First-principles data

* I-precovered Ru(0001) (5.9 I per nm²) with adsorbed CF, periodic surface cell of 1.02 square nanometres: rev-vdW-DF2 net Bader charge on the adsorbate -0.54 e, work function change on adsorption 0.12 eV, highest harmonic wavenumber of the adsorbate 1035 cm-1